DFT results

Crystal  Space group  Theory  Remark  Formation energy [eV per atom]
HgLi2SiS3Te  Cm  r²SCAN  -  -0.87
SnLu2Se  R-3m  r²SCAN  -  -1.26
TiZrSe3Te  P3m1  rVV10  -  -1.09
HfAgGa  Amm2  MS-B86bl  -  -0.33
Ag2Cu2Ca  I4/mmm  WC  doubtful: it includes the strain energy of another functional's geometry  -0.06
Cs2SnClBr5  I4mm  HSE06  -  -1.46
AuSr2Sb  Fm-3m  r²SCAN  -  -1.07
Sr2Li2PAs  P-6m2  r²SCAN  -  -1.19
Pd2Ta  I4/mmm  WC  -  -0.46
VWNb2C4  Cm  r²SCAN+SOC  -  -0.20
Pt2CoTi3Ge3  R32  r²SCAN+rVV10  -  -0.71
Ga7P2As5  R3m  LDA  doubtful: it includes the strain energy of another functional's geometry  -0.33
W3TiSi8  P4/mmm  PBEsol  -  -0.48
Nb2V2C3  R3m  HSE06  doubtful: it includes the strain energy of another functional's geometry  -0.56
AuLi2Cl  Fm-3m  PBEsol  -  -0.76
TiPdSi  P63mc  AM05  -  -0.81
CuLa4Mg  P4/mmm  HSE06  doubtful: it includes the strain energy of another functional's geometry  -0.06
In2Co2Ge  P-3m1  rMS-RPBEl  -  -0.05
V3NbC4  Pm-3m  LDA  -  -0.49
Pd2ScLa  P4/mmm  MACE-MPA-0 (machine-learned potential)  -  -0.81
TaBaO3  P4/mmm  N12  -  -2.84
Sn2Pb5S5Se2  R3m  AM05  -  -0.48
Al3CuIr2Y3  P-62m  PBEsol  -  -0.73
Al4NiTi  Amm2  HSE06  doubtful: it includes the strain energy of another functional's geometry  -0.41
In7PSb6  I-4m2  r²SCAN+D4  -  -0.22
Pb3GeS4  R-3m  PET-MAD-S 1.6 (machine-learned potential)  -  -0.55
Sr4PBiO  I4mm  PBEsol+D3  -  -1.73
Sn4CdSe5  I4/m  r²SCAN  doubtful: it includes the strain energy of another functional's geometry  -0.44
YFrTe2  P63/mmc  PBEsol  -  -1.36
MgHgSn2As2P2  C2  HSE06  -  -0.22
Sr3GeO  Imma  PBEsol  -  -1.48
Al5In2P3As4  R3m  vdW-DF3-opt2  doubtful: it includes the strain energy of another functional's geometry  -0.45